First-principles data

Within MACE-MPA-0 (machine-learned potential), Sn3Bi6SbAs2 (C2/m) is found to have a volume of 30.4 Å³/atom.

CaSnSe₂ (P4/mmm) was studied in HSE06, where its volume equals 26.8 Å³/atom.

MgCd2Se3 (P-3m1) was studied in r2SCAN, where its volume equals 22.2 Å³/atom.

Within PBEsol, SrAuBi2 (P4/nmm) is found to have a volume of 27.8 Å³/atom.

ZnCuS₂ (P-4m2) was studied in PBEsol+D3(BJ), where its volume equals 17.6 Å³/atom.

Ta₄Mn (I4/m) was studied in PET-OMat-S (machine-learned potential), where its volume equals 16.8 Å³/atom.

Sr₄Au₂N (I4/mmm) was studied in PBEsol, where its volume equals 28.5 Å³/atom.

VW₄Sn (Amm2) was studied in PBEsol, where its volume equals 15.9 Å³/atom.